DFT results

amorphous SiO2 with 4.1 OH per nm², reaction O-[C3H9Si]* + MoO2Cl2 → O-MoO2Cl* + [C3H9Si]Cl at a full inhibitor layer of hexamethyldisilazane (bound by SiMe3(NHSiMe3) + H* → SiC3H9* + SiC3H11N; 2.8 per nm²), less one molecule per cell,, 1.45 nm² cell; r²SCAN+rVV10 (remark: one patch of a glass that a learned potential made; the slab has a lower form); Si–Cl distance of the forming or breaking bond in the activated complex: 2.52 Å; Mo–O distance of the forming or breaking bond in the activated complex: 2.10 Å; Si–O distance of the forming or breaking bond in the activated complex: 2.15 Å; Mo–Cl distance of the forming or breaking bond in the activated complex: 2.47 Å
amorphous Al₂O₃ with 7.2 OH per 100 Å² of surface, reaction O-[C3H9Si]* + WCl5 → O-WCl4* + [C3H9Si]Cl at a full inhibitor layer of (dimethylamino)trimethylsilane (bound by SiMe3(NMe2) + H* → SiC3H9* + C2H7N; 2.7 per nm²), less one molecule per cell,, lateral cell area: 1.11 nm²; r²SCAN+rVV10 (remark: one patch of a glass that a learned potential made; the slab has a lower form); Si–Cl distance of the forming or breaking bond in the activated complex: 2.66 Å; W–O distance of the forming or breaking bond in the activated complex: 1.89 Å; Si–O distance of the forming or breaking bond in the activated complex: 2.22 Å; W–Cl distance of the forming or breaking bond in the activated complex: 2.42 Å
amorphous Ta₂O₅ with 4.7 OH per 100 Å² of surface, reaction O-[C3H9Si]* + MoCl5 → O-MoCl4* + [C3H9Si]Cl at a full inhibitor layer of (dimethylamino)trimethylsilane (bound by SiMe3(NMe2) + H* → SiC3H9* + C2H7N; 3.9 per nm²), lateral cell area: 1.27 nm²; r²SCAN+rVV10 (remark: an unconfirmed saddle; one patch of a glass that a learned potential made; other bonds change too; the slab has a lower form); Si–Cl distance of the forming or breaking bond in the activated complex: 2.40 Å; Mo–O distance of the forming or breaking bond in the activated complex: 1.78 Å; Si–O distance of the forming or breaking bond in the activated complex: 1.98 Å; Mo–Cl distance of the forming or breaking bond in the activated complex: 2.51 Å